Calculated properties

HISS gives Sc_Hf near the a-HfO2/a-SiO2 interface (at a depth of 0.0 Å in amorphous HfO2 from interface 2, 7-fold coordinated by O) (remark: one site in one model; shallow levels aren't counted; a charge that is stable in HSE06 wasn't tried in r2SCAN) a stable defect charge at E_F − E_V = 0, with E_V that of a-HfO2 of 1 e and a q at E_F = E_CBM of amorphous HfO2 of -1 e.